{"formula": "PdAlO2", "sg": "P6_3/mmc", "xc": "DFT (LDA)", "near-Fermi-level density of states (DOS, window half-width ≈ 0.2 eV) [states/eV per atom]": 0.133}
{"formula": "Sn2Si2CGe3", "sg": "Amm2", "case": "at 2 GPa", "xc": "SCAN", "near-Fermi-level density of states (DOS, window half-width ≈ 0.2 eV) [states/eV per atom]": 0.113}
{"formula": "TaHfV2N4", "sg": "Pmm2", "xc": "DFT-PBEsol", "near-Fermi-level density of states (DOS, window half-width ≈ 0.2 eV) [states/eV per atom]": 0.530, "Hill shear modulus [GPa]": 210.0, "polycrystalline Young's modulus (Hill) [GPa]": 516.0, "VRH Poisson's ratio": 0.229, "aggregate compressional wave velocity VP [km s⁻¹]": 7.403, "transverse elastic wave velocity in the polycrystal [km s⁻¹]": 4.389}
{"formula": "GaB2NSb2", "sg": "P3m1", "xc": "TASK", "near-Fermi-level density of states (DOS, window half-width ≈ 0.2 eV) [states/eV per atom]": 0.071}
{"formula": "Si3C", "sg": "Imm2", "xc": "DFT-r2SCAN", "near-Fermi-level density of states (DOS, window half-width ≈ 0.2 eV) [states/eV per atom]": 0.093}
{"formula": "HfZr2Se3Te3", "sg": "Cm", "xc": "PBEsol+SOC", "near-Fermi-level density of states (DOS, window half-width ≈ 0.2 eV) [states/eV per atom]": 0.239}
{"formula": "MgPt2In", "sg": "I4/mmm", "case": "+3% biaxial strain in the (001) plane", "xc": "DFT-PBEsol", "near-Fermi-level density of states (DOS, window half-width ≈ 0.2 eV) [states/eV per atom]": 0.444, "average Fermi velocity [10⁵ m/s]": 6.700, "energy difference ΔE with respect to the unstrained lattice [meV/atom]": 14.31, "mean in-plane normal stress in the tension-positive convention [GPa]": 3.024}
{"formula": "BaCu3", "sg": "R-3m", "xc": "DFT-HSE06", "near-Fermi-level density of states (DOS, window half-width ≈ 0.2 eV) [states/eV per atom]": 0.327}
{"formula": "Ta4GeSn3", "sg": "P-43m", "xc": "mBEEF", "remark": "doubtful", "near-Fermi-level density of states (DOS, window half-width ≈ 0.2 eV) [states/eV per atom]": 0.942}
{"formula": "Ti2ZnN MAX phase", "xc": "DFT-PBEsol", "near-Fermi-level density of states (DOS, window half-width ≈ 0.2 eV) [states/eV per atom]": 0.532}
{"formula": "YRuIn5", "sg": "P4/mmm", "xc": "DFT-HSE06", "near-Fermi-level density of states (DOS, window half-width ≈ 0.2 eV) [states/eV per atom]": 0.301, "Hill shear modulus [GPa]": 45.98, "polycrystalline Young's modulus (Hill) [GPa]": 115.8, "elastic modulus C11 [GPa]": 151.0, "elastic modulus C12 [GPa]": 36.27, "elastic modulus C13 [GPa]": 54.21}
{"formula": "Hf4RhZn", "sg": "P4/mmm", "case": "+3% biaxial strain in the (001) plane, other dimensions held", "xc": "r2SCAN+SOC", "near-Fermi-level density of states (DOS, window half-width ≈ 0.2 eV) [states/eV per atom]": 0.567, "energy difference ΔE with respect to the unstrained lattice [meV/atom]": 31.87, "mean in-plane normal stress in the tension-positive convention [GPa]": 8.390}
{"formula": "Pt7In", "sg": "Fm-3m", "xc": "LDA (VWN)", "remark": "doubtful", "near-Fermi-level density of states (DOS, window half-width ≈ 0.2 eV) [states/eV per atom]": 1.133}
{"formula": "LaPt4Al3", "sg": "R-3m", "case": "+2.25% biaxial strain in the (11-20) plane", "xc": "DFT-r2SCAN", "near-Fermi-level density of states (DOS, window half-width ≈ 0.2 eV) [states/eV per atom]": 0.249, "energy difference ΔE with respect to the unstrained lattice [meV/atom]": 11.48, "mean in-plane normal stress in the tension-positive convention [GPa]": 4.483}
{"formula": "BaLaIr2Ge6", "sg": "Amm2", "case": "on the lattice of BaSrIr2Ge6", "xc": "optPBE-vdW", "near-Fermi-level density of states (DOS, window half-width ≈ 0.2 eV) [states/eV per atom]": 0.369}
{"formula": "ScZr2PdCu2Al3", "sg": "Amm2", "xc": "DFT-PBEsol", "near-Fermi-level density of states (DOS, window half-width ≈ 0.2 eV) [states/eV per atom]": 0.700, "Hill shear modulus [GPa]": 60.72, "polycrystalline Young's modulus (Hill) [GPa]": 157.3, "VRH Poisson's ratio": 0.295, "aggregate compressional wave velocity VP [km s⁻¹]": 5.891, "transverse elastic wave velocity in the polycrystal [km s⁻¹]": 3.175}
{"formula": "BaSrPt2Ge6", "sg": "Amm2", "case": "-1% uniaxial strain along [001]", "xc": "DFT-PBEsol", "near-Fermi-level density of states (DOS, window half-width ≈ 0.2 eV) [states/eV per atom]": 0.321, "energy difference ΔE with respect to the unstrained lattice [meV/atom]": 0.663, "longitudinal stress in uniaxial tension (+) or compression (−) [GPa]": -1.065}
{"formula": "ZrHf3C4", "sg": "Pmmm", "case": "on the lattice of ZrNb3C4", "xc": "DFT-r2SCAN", "near-Fermi-level density of states (DOS, window half-width ≈ 0.2 eV) [states/eV per atom]": 0.118}
{"formula": "BaZnNiGa", "sg": "R3m", "xc": "DFT-HSE06", "near-Fermi-level density of states (DOS, window half-width ≈ 0.2 eV) [states/eV per atom]": 0.497, "average Fermi velocity [10⁵ m/s]": 5.558}
{"formula": "V4Au2CN", "sg": "P-3m1", "xc": "DFT-r2SCAN", "near-Fermi-level density of states (DOS, window half-width ≈ 0.2 eV) [states/eV per atom]": 0.618}
{"formula": "TiWS2Se2", "sg": "Cm", "xc": "r2SCAN+SOC", "near-Fermi-level density of states (DOS, window half-width ≈ 0.2 eV) [states/eV per atom]": 0.445}
{"formula": "Mg3Ca", "sg": "Pm-3m", "case": "on the lattice of Mg3Y", "xc": "DFT-PBEsol", "near-Fermi-level density of states (DOS, window half-width ≈ 0.2 eV) [states/eV per atom]": 0.615, "directionally averaged bare plasma frequency [eV]": 6.276, "ρ × λ (directional average) [10⁻¹⁶ Ω m²]": 9.940}
{"formula": "CdSnAsSb", "sg": "R3m", "case": "+1.5% uniaxial strain along [0001]", "xc": "BLYP", "near-Fermi-level density of states (DOS, window half-width ≈ 0.2 eV) [states/eV per atom]": 0.101, "energy difference ΔE with respect to the unstrained lattice [meV/atom]": 1.201, "longitudinal stress in uniaxial tension (+) or compression (−) [GPa]": 0.702}
{"formula": "CaNi2Si", "sg": "P6_3/mmc", "xc": "AM05", "near-Fermi-level density of states (DOS, window half-width ≈ 0.2 eV) [states/eV per atom]": 0.559}
{"formula": "Sr2Pt2In", "sg": "Immm", "xc": "DFT-HSE06", "near-Fermi-level density of states (DOS, window half-width ≈ 0.2 eV) [states/eV per atom]": 0.406}
{"formula": "Au4SnIn", "sg": "Cmmm", "xc": "DFT-HSE06", "near-Fermi-level density of states (DOS, window half-width ≈ 0.2 eV) [states/eV per atom]": 0.274}
{"formula": "La3As2Bi", "sg": "P-3m1", "xc": "rMS-RPBEl", "near-Fermi-level density of states (DOS, window half-width ≈ 0.2 eV) [states/eV per atom]": 0.192}
{"formula": "Pt6CdAg3", "sg": "Pm", "case": "+2.25% biaxial strain in the (010) plane", "xc": "mBEEF", "near-Fermi-level density of states (DOS, window half-width ≈ 0.2 eV) [states/eV per atom]": 0.611}
{"formula": "Mn2CoB2", "sg": "Cmmm", "xc": "PBEsol+SOC", "near-Fermi-level density of states (DOS, window half-width ≈ 0.2 eV) [states/eV per atom]": 0.695, "highest spin magnetic moment among all atomic sites [Bohr magnetons]": 2.164, "maximum on-site orbital magnetic moment (absolute value) [Bohr magnetons]": 0.063}
{"formula": "SnPbGe2", "sg": "Pmc21", "case": "-1.6% biaxial strain in the (001) plane", "xc": "DFT-PBEsol", "near-Fermi-level density of states (DOS, window half-width ≈ 0.2 eV) [states/eV per atom]": 0.112, "energy difference ΔE with respect to the unstrained lattice [meV/atom]": 5.225, "mean in-plane normal stress in the tension-positive convention [GPa]": -1.780}
{"formula": "MnSn", "sg": "P213", "xc": "optB86b-vdW", "near-Fermi-level density of states (DOS, window half-width ≈ 0.2 eV) [states/eV per atom]": 0.952, "spin polarisation in the vicinity of the Fermi level [%]": -46.47, "highest spin magnetic moment among all atomic sites [Bohr magnetons]": 3.106}
{"formula": "BaCaZn2Ag2", "sg": "P-3m1", "xc": "DFT (LDA)", "near-Fermi-level density of states (DOS, window half-width ≈ 0.2 eV) [states/eV per atom]": 0.597}